GGA-PBEsol predicts that PrCrO3 (space group Pm-3m) (remark: doubtful) has an electronic density of states near the Fermi level (within about 0.4 eV) of 1.415 states/eV per atom.
DFT-LDA gives trigonal Sn2Re2S7Se (space group P3m1, No. 156) an electronic density of states near the Fermi level (within about 0.4 eV) of 0.411 states/eV per atom.
optB86b-vdW predicts that orthorhombic Mn2AuPd (space group Pmmm, No. 47) has an electronic density of states near the Fermi level (within about 0.4 eV) of 0.519 states/eV per atom and a largest atomic spin magnetic moment of 3.673 μB.
DFT-LDA predicts that trigonal TaW2MoS8 (space group P3m1, No. 156) (uniaxially strained by -1.5% along [1-100]) has an electronic density of states near the Fermi level (within about 0.4 eV) of 0.166 states/eV per atom.
DFT-LDA predicts that MnP-type IrSi (space group Pnma) has an electronic density of states near the Fermi level (within about 0.4 eV) of 0.364 states/eV per atom.
r2SCAN meta-GGA predicts that monoclinic PtNiSi2 (space group Pm, No. 6) has an electronic density of states near the Fermi level (within about 0.4 eV) of 0.270 states/eV per atom.
GFN1-xTB (tight binding) predicts that trigonal WNb3Se7Te (space group P3m1, No. 156) has an electronic density of states near the Fermi level (within about 0.4 eV) of 0.843 states/eV per atom.
GGA-PBEsol gives rocksalt InN an electronic density of states near the Fermi level (within about 0.4 eV) of 0.029 states/eV per atom, a VRH shear modulus G of 104.5 GPa, an aggregate Young's modulus Y (VRH) of 262.4 GPa, a VRH Poisson's ratio of 0.255, a longitudinal acoustic velocity (polycrystalline average) of 6.110 km/s and a S-wave velocity of the polycrystalline material of 3.502 km/s.
DFT-LDA gives orthorhombic VO2 (space group Pmc2_1, No. 26) ((001) biaxial strain, ε = +1.5%) (remark: not the ground state) an electronic density of states near the Fermi level (within about 0.4 eV) of 0.867 states/eV per atom and a largest atomic spin magnetic moment of 0.781 μB.
GGA-PBEsol gives tetragonal Ba2La2CdO6 (space group I4/mmm, No. 139) (using the Ba2La2MnO6 cell parameters) (remark: doubtful) an electronic density of states near the Fermi level (within about 0.4 eV) of 0.099 states/eV per atom.
GGA-PBE predicts that monoclinic Ca2FeSbO6 (space group P2_1/m, No. 11) (remark: not the ground state; doubtful) has an electronic density of states near the Fermi level (within about 0.4 eV) of 0.190 states/eV per atom and a spin polarisation in the vicinity of the Fermi level of -46.10 %.
GGA-PBEsol predicts that tetragonal InNaO (space group P4/mmm, No. 123) has an electronic density of states near the Fermi level (within about 0.4 eV) of 0.222 states/eV per atom.